Calculated properties

cyclo[CH(O)CHCH2CH2CHCH](ads) + O(ads) → cyclo[CH(O)CHCH2CHCHCH](ads) + OH(ads) on Rh(211) by harmonic transition-state theory on optB88-vdW//rev-vdW-DF2 (remark: the same calculation in rev-vdW-DF2 missed its lab check on barriers) => 200 °C forward rate constant per site at unit coverages, log10(k/s⁻¹) 3.4, 300 °C forward rate constant per site at unit coverages, log10(k/s⁻¹) 5.0, 400 °C forward rate constant per site at unit coverages, log10(k/s⁻¹) 6.2, common logarithm of the rate constant of the back reaction in s⁻¹ per site, at 300 °C and unit coverages -0.7
dissociation of adsorbed cyclo[C(CH3)(SiI2)CHCHCHCH] into adsorbed MeCp and SiI2 on the Si-terminated (011) surface of PtSi (lattice parameters b < a < c) by harmonic transition-state theory on RPBE//rev-vdW-DF2 => lg(k_fwd/s⁻¹) at 200 °C -0.1, lg(k_fwd/s⁻¹) at 300 °C 2.3, lg(k_fwd/s⁻¹) at 400 °C 4.1, common logarithm of the rate constant of the back reaction in s⁻¹ per site, at 300 °C and unit coverages 0.3
*Al(CH3CH(CH2)CH3)3I + *TiI3 → *Al(CH3CH(CH2)CH3)2I + *Ti(CH3CH(CH2)CH3)I3 over Al3Ti(110) (Al-terminated) by harmonic transition-state theory on r²SCAN+rVV10//rev-vdW-DF2 (remark: the same calculation in rev-vdW-DF2 missed its lab check on barriers; may include the slab's own magnetism; only an estimate, as no saddle converged) => 200 °C forward rate constant per site at unit coverages, log10(k/s⁻¹) -1.2, 300 °C forward rate constant per site at unit coverages, log10(k/s⁻¹) 1.0, 400 °C forward rate constant per site at unit coverages, log10(k/s⁻¹) 2.5, common logarithm of the rate constant of the back reaction in s⁻¹ per site, at 300 °C and unit coverages -1.5
ligand-loss step Al(CH3CH(CH2)CH3)F_ads → AlF_ads + CH3CH(CH2)CH3_ads on the Al/Rh-terminated RhAl(110) slab by harmonic transition-state theory on RPBE//rev-vdW-DF2 => lg(k_fwd/s⁻¹) at 200 °C 4.1, lg(k_fwd/s⁻¹) at 300 °C 5.6, lg(k_fwd/s⁻¹) at 400 °C 6.6, common logarithm of the rate constant of the back reaction in s⁻¹ per site, at 300 °C and unit coverages 7.4